Computed values

In-Ga-Zn oxide (amorphous, 4:1:1 metal atomic ratio), In atom (with a share of the trapped electrons; neighbours O at 2.13, 2.17, 2.22, 2.32 and 2.41 Å; nearest metal In at 2.89 Å; 2.69 Å from the defect) at interstitial H (charge -1; as a hydroxyl; nearest metals In at 2.6 Å, In at 2.7 Å, In at 2.7 Å, In at 2.7 Å and In at 2.7 Å) by HSE06 on r²SCAN geometries (remark: such values missed their lab check, which had only other elements; a learned potential made the glass; the structure isn't a minimum in HSE06; it may ionize in a larger cell; metals trap two of the electrons, and in HSE06 such forms are almost never as stable as charge +1) -> ¹¹⁵In quadrupolar coupling constant C_Q -152 MHz, electric-field-gradient (EFG) asymmetry η 0.70
cubic Zn₄SeS₃ [P4̄3m, cubic], Si in an interstitial position, ordered alloy by HSE06 (remark: a lower state may be missing; a charge may not be stable; the host's gap may be too narrow; this method missed its lab check) -> acceptor ionization energy (0/-1) 2.80 eV, (0/-1) CTL below the CBM 0.23 eV
tetragonal titanium dioxide [I4₁/amd, tetragonal], anatase structure, uniaxial tension along [100], all other stress components relaxed by PBEsol (remark: past the first instability in r2SCAN) -> true stress σ at a tensile strain of 20% 25.2 GPa, true stress σ at a tensile strain of 22.5% 25.2 GPa, true stress σ at a tensile strain of 25% 24.9 GPa, true stress σ at a tensile strain of 27.5% 24.3 GPa
Si monovacancy in the vicinity of the Si₀.₇₅Ge₀.₂₅(001)/SiO₂ interface with Si₀.₇₅Ge₀.₂₅ biaxially strained to the Si lattice parameter, 5.0 Å from interface 1 on the Si₀.₇₅Ge₀.₂₅ side, at a site with 1 Ge and 3 Si nearest neighbours by HSE06 (remark: one site in one model; a nearby site is lower; a lower state of another sort isn't counted; not converged with the cell's size; this method missed its lab check) -> E(+1/0) − EV, with EV of Si₀.₇₅Ge₀.₂₅ 0.06 eV, energy from the +1/0 defect transition level up to the Si₀.₇₅Ge₀.₂₅ CBM 0.86 eV, +1/0 trap level above the valence band edge of amorphous SiO₂ 3.78 eV, EC − Et (+1/0, a-SiO₂) 3.69 eV, E(0/-1) − EV, with EV of Si₀.₇₅Ge₀.₂₅ 0.24 eV, energy from the 0/-1 defect transition level up to the Si₀.₇₅Ge₀.₂₅ CBM 0.67 eV
bare Ta(110), ordered monolayer of the amine C8H19N (R-NH2 → RNH2*, R = octyl), 5.21 molecules per nm², 2 per cell by BEEF-vdW on rev-vdW-DF2 geometries (remark: not checked against measurements) -> grafting energy per molecule from the vapour onto the ungrafted surface (favourable when negative) -1.11 eV, WF of the uncoated surface 5.01 eV
fragmentation of adsorbed SiHCl₃ into adsorbed SiHCl₂ and one chlorine adatom on the Si-terminated (112) face of tetragonal WSi₂ with silicon predeposited at an areal density of 14.5 atoms/nm², surface cell area 1.24 nm² by rev-vdW-DF2 (remark: this method missed its lab check on clean surfaces' barriers; the search may have missed a lower arrangement of the layer; the saddle is mainly another motion than the bond's breaking) -> transition-state energy referenced to the vapor-phase reactant -0.04 eV
Cl-covered Si(100)-p(2×1) with all dimers doubly occupied (one Cl per dimer Si), surface Si atom (bonded to Cl and 2 Si, and to C of the adsorbate; 1.9 Å below the adsorbate-free surface's top heavy atom; one of 2 alike) beside reacted CH2 (inserted into a surface Si-Si bond), at a coverage of 0.85/nm² by r²SCAN+rVV10 (remark: other products may be lower) -> r(Si-Cl) 2.05 Å, interatomic distance between bonded Si atoms 2.34 Å, Si–C bond length to the adsorbate 1.86 Å
dissociation step *Hf(NH₂)I₃ → *HfI₃ + *NH₂ on the (100) facet of HfN terminated by both Hf and N by rev-vdW-DF2 (remark: this method puts whole depositions too far uphill) -> energy change of the surface reaction, each species adsorbed on its own 1.33 eV
cubic InAl₃As₄ [P4̄3m, cubic], P replacing In, ordered alloy by HSE06 -> emission linewidth at room temperature for hole capture by the 0 charge state 0.24 eV
aqueous deprotonation reaction [Cd(C₂H₇O₇P₂)(H₂O)₄]⁺ → [Cd(C₂H₆O₇P₂)(H₂O)₄] + H⁺, ligand, in any protonation state: 1-hydroxyethane-1,1-diphosphonate by LC-ωPBE-D3(BJ)/SMD//B3LYP-D4 with no outer waters and a literature proton hydration energy (remark: the same calculation in ωB97M-V/SMD missed its lab check; the method's mean absolute error on like measurements is 4.1 log units) -> −log Ka at 25 °C -1.9
oxygen interstitial (O_i) in amorphous In-Ga oxide with In:Ga = 3:1, at a site where it sits at charge 0 as a peroxide ion, one O bonded to In at 2.11 and 2.13 Å, the other O to In at 2.12 Å and Ga at 2.14 Å, EF at the CBM, referenced to ½O₂ by HSE06 (remark: a learned potential made the glass; not checked against measurements, and a related check on crystals missed; one site in one model; includes a lasting rearrangement of the glass) -> E_form, charge state -2 -0.51 eV
breakup of surface-bound HCOOH into adsorbed HCO and OH fragments on the (110) face of molybdenum already carrying 3.6 PF₃ per square nanometer, surface cell area 1.12 nm² by rev-vdW-DF2 -> breaking C-O bond distance at the TS 1.78 Å, ν_imag of the transition state (magnitude, slab frozen) 359 1/cm, net charge on the adsorbate at the saddle point (Bader partitioning) -1.06 e, ZPVE correction to the forward barrier height -0.08 eV
HfZrO4 [Pc], C on O's site next to La on Zr's site, polar orthorhombic phase, Hf and Zr in alternate (001) planes, charge 0, spin 1/2, on the O site with 1 Hf and 2 Zr at a mean 2.11 Å, about C1 symmetry, nucleus: La with 7 O at 2.33 to 2.97 Å and 1 C at 2.53 Å, part of the defect, 2.53 Å from the atom with the most spin by r²SCAN on HSE06 geometries -> site spin magnetisation (Voronoi-cell integration) 0.020 electrons
diffusion of F along the boundary of a Σ7 (321)[1̄11] symmetric tilt bicrystal of fcc Rh by r²SCAN (remark: this method missed its lab check) -> Em(F_Rh–V_Rh) along [1̄11] 1.37 eV, Em(F_Rh–V_Rh) along [14̄5] 1.45 eV, diffusion barrier of interstitial F along [1̄11] 0.56 eV, diffusion barrier of interstitial F along [14̄5] 1.14 eV
magnesium oxide, N replacing O paired with Na replacing Mg, lowest-energy configuration for each charge state by DD-r²SCAN (remark: the supercell may bias an open shell's anisotropy; not checked against measurements) -> lower bound over defect orientations of the formation energy change per unit tensile biaxial strain in the (001) plane, defect charge 0 -140 meV/%, largest (most positive or least negative) strain derivative of the formation energy among defect orientations, (001) biaxial tension, q = 0 -123 meV/%, strain derivative of the defect formation energy for uniaxial stress along [110] (tensile strain positive), charge state 0, minimum over defect orientations -103 meV/%, maximum ∂E_form/∂ε over orientations, uniaxial tension along [110] with lateral relaxation, charge state 0 -28 meV/%
clean monoclinic HfO₂(001) surface, surface Hf atom (bonded to 6 O, and to O of the adsorbate; 1.0 Å below the adsorbate-free surface's top heavy atom) beside reacted Si(OEt)4 (split into C6H15O3Si (on Hf and O) and C2H5O (on Hf)), at a coverage of 0.95/nm² by HSE06 ΔSCF on r²SCAN+rVV10 geometries (remark: its lab check passed, but had no case like this; the surface is metastable, as it has a lower form; other products may be lower; less sure for a transition metal in a compound) -> binding energy offset of the hafnium 4f7/2 photoemission peak from the substrate's own peak -0.16 eV
α-cristobalite SiO2(101) with 4.9 single silanols per nm², band of the O-H stretch of OH bonded to Hf (the higher in wavenumber of 2 such; one mode per cell) at the reacting site after the step Hf-O-H* + SiMe3(NMe2) → Hf-O-SiMe3* + HNMe2 (earlier: HfCl4 binds at O-H and loses Cl as HCl, then H2O replaces the grafted group's Cl with OH, releasing HCl (three times)), 1.6 nm² cell by rev-vdW-DF2 (remark: not checked against measurements; another conformer than in r2SCAN+rVV10; the product may have lower forms) -> per-cell infrared absorption intensity for light polarized normal to the surface 2.9 km/mol
wurtzite ZnO [P63mc], In on Zn's site next to a vacancy of O, net spin 1 μB at charge +2 and 0 μB at charge +1 by DD-r²SCAN (remark: one charge is never the lowest (negative U); the pair isn't bound at some charges; such values missed their lab check) -> E(q = +2, Req of q = +1) − E(q = +2, Req of q = +2) 0.94 eV, Huang–Rhys S of the final charge state +2 after a vertical transition at the geometry of charge state +1 52, accepting-mode phonon energy ħΩ for charge state +2, along the +2/+1 configuration coordinate 15 meV, E(q = +1, Req of q = +2) − E(q = +1, Req of q = +1) 1.01 eV, Huang–Rhys S of the final charge state +1 after a vertical transition at the geometry of charge state +2 46, accepting-mode phonon energy ħΩ for charge state +1, along the +2/+1 configuration coordinate 19 meV
short-circuited W(110)/Hf₀.₅Zr₀.₅O₂(001)/W(110) capacitor with a polar Pca2_1 film, 8 cation planes thick, ordered alloy, bcc W strained to fit the film, abrupt single-domain model, polarization counted from cubic fluorite, with Mo in place of the metal of the electrode's first plane at its top interface, at the bottom electrode by LDA on r²SCAN+rVV10 geometries (remark: the same calculation in r2SCAN+rVV10 missed its lab check; includes any change in the interface's bonding) -> ΔΦB for electrons (P away from electrode − P toward electrode) -0.47 eV
amorphous Ga-Zn mixed oxide with a molar Ga-to-Zn ratio of 1:2, O atom (bonded to 2 Ga and 2 Zn at 1.83 to 2.15 Å), sample 5, generated by quenching, no defect introduced by HSE06 on r²SCAN geometries (remark: such values missed their lab check; a learned potential made the glass) -> NQCC C_Q for ¹⁷O 2.82 MHz
amorphous In-Ga mixed oxide with a molar In-to-Ga ratio of 1:5, O atom (bonded to 1 In and 2 Ga; 3.74 Å from the defect) at an O vacancy (charge +2; the missing O was bonded to 1 In and 2 Ga; nearest metals Ga at 2.1 Å, In at 2.3 Å, Ga at 3.1 Å, Ga at 3.5 Å and In at 3.6 Å) by HSE06 on r²SCAN geometries (remark: such values missed their lab check; a learned potential made the glass) -> NQCC C_Q for ¹⁷O 4.10 MHz
non-crystalline ZrO$_{2}$, reaction Zr-O + CH3OH → Zr-OCH3 + H-O of one molecule with one Zr-O bond, for one representative 2.05 Å Zr–O bond, attacked Zr coordinated by 6 O, leaving O by 3 Zr, at 99° and 125° to the breaking bond by PBE0-D3(BJ) on r²SCAN+rVV10 geometries (remark: a learned potential made the glass) -> calculated zone-centre energy gap of the cell prior to the molecule's arrival 5.81 eV
borophosphosilicate glass with three B and two P to 14 Si (modelled as Si28B6P4O75), reaction P-O + H2S → P-SH + H-O of one molecule with one P-O bond, at one 1.57 Å bond picked for a low transition state and for a low product, with the attacked P bonded to 4 O, and the leaving O to 1 P and 1 Si at an angle of 151° to the bond, with the molecule beside it, before it reacts by r²SCAN+rVV10 (remark: the glass is a bond-switching model) -> Bader effective charge of the P being attacked 3.78 e, q_Bader(leaving O) -1.60 e, partial charge (Bader) on the molecule's S 0.07 e, Bader charge on the transferred H atom -0.05 e
aluminum nitride, Ti replacing Al paired with Zr replacing Al, charge -1, spin 1/2, about Cs symmetry, nucleus: Ti with 4 N at 2.01 to 2.09 Å, part of the defect, 2.66 Å from the atom with the most spin by r²SCAN on HSE06 geometries (remark: transition-metal guests' couplings missed their lab check; the ground state is unsure; in a test radical the isotropic part was over 25% off the all-electron value) -> isotropic hyperfine parameter a for ⁴⁷Ti -3.32 MHz, dipolar hyperfine constant T for ⁴⁷Ti (A∥ = a_iso + 2T) -5.96 MHz
gaseous In(OEt)3, name: triethoxoindium by binary-encounter-Bethe (BEB) theory on Hartree-Fock orbitals with an ωB97M-V threshold (remark: this method missed its lab check) -> peak electron-impact TICS 24.9 Å²
β-Si₃N₄(0001) with 6.0 NH₂/nm² and 6.0 NH/nm², band of the Si-N stretch of NH2 bonded to Hf and Si (4 modes per cell) at the reacting site after the step N-HfCl3* + NH3 → N-HfCl2(NH2)* + HCl (earlier: HfCl4 binds at N-H and loses Cl as HCl), cell area 1.5 nm² by rev-vdW-DF2 (remark: not checked against measurements; the product may have lower forms; less sure, as it couples to atoms that were held) -> per-cell infrared absorption intensity for light polarized normal to the surface 67 km/mol
gaseous Al(MeCp), name: (methylcyclopentadienyl)aluminium by binary-encounter-Bethe (BEB) theory on G0W0 levels//ωB97X-D3(BJ) (remark: not checked against measurements) -> Maxwellian-averaged ionization rate coefficient at an electron temperature of 2 eV 1.3e-15 m³/s, Maxwellian-averaged ionization rate coefficient at an electron temperature of 3 eV 7.5e-15 m³/s, Maxwellian-averaged ionization rate coefficient at an electron temperature of 5 eV 3.7e-14 m³/s, Maxwellian-averaged ionization rate coefficient at an electron temperature of 10 eV 1.5e-13 m³/s
pristine Al-O bond near the interface of amorphous Al₂O₃ on one-layer MoS₂, 2.1 Å into the amorphous Al2O3 from interface 1, total charge 0, reaction: among the atoms of Al-O + HF, a step that breaks Al-O, Al-O, Al-O and O-H and forms Al-O, Al-O and O-H by RPBE (remark: one path at one site in one model; may include a change elsewhere in the stack; not checked against measurements) -> energy of the reaction-path starting point relative to the neutral site and HF at infinite separation 0.77 eV, final-state energy relative to the isolated neutral site and gas-phase HF 0.46 eV
incoming N atom adsorbed on Ir(111) with 2.9 PF₃ per nm² already on the surface, surface cell area 1.03 nm² by r²SCAN+rVV10//rev-vdW-DF2 (remark: the same calculation in rev-vdW-DF2 missed its lab check on clean surfaces) -> formation energy referenced to gas-phase NH₃ and H₂ 0.62 eV, adsorption energy relative to that on the clean surface (positive = destabilized) 0.10 eV
I:CdSe in the wurtzite (P6₃mc) structure at [I] = 4.9×10²⁰ cm⁻³, i.e. 2.78% of the Se sites, periodic doping, neutral charge state, lattice vectors held at pristine r2SCAN+rVV10 values, SOC off by TASK on r²SCAN geometries (remark: not checked against measurements) -> valence-band shift ΔEv relative to the undoped crystal, aligned at the host cores -0.024 eV, unfolded weight at the valence band edge Ev 95 %, I share of the VB edge 0.5 %, CBM shift upon doping, with host-core alignment -0.044 eV, spectral weight retained by the conduction band edge 99 %, I character at the bottom of the conduction band 0.6 %
excess Be atom dissolved in fluorosilicate glass (SiOF) at 7% F, q = +2, midgap Fermi level, mean over the most stable site in each supercell by r²SCAN (remark: not checked against measurements; the glass is a bond-switching model) -> incorporation energy with respect to bulk Be 1.45 eV, E_sol vs. isolated Be atom -2.34 eV
cubic zirconium nitride [Fm3̄m, cubic], random distribution of Ti on the Zr sublattice, Zr-site fraction 24%, overall site fraction 12.0/100 by PBEsol -> density 6.98 g/cc, ΔV/V0 vs. the defect-free crystal with equal site count (uncertainty ≥ 0.5 percentage points) -4.6 %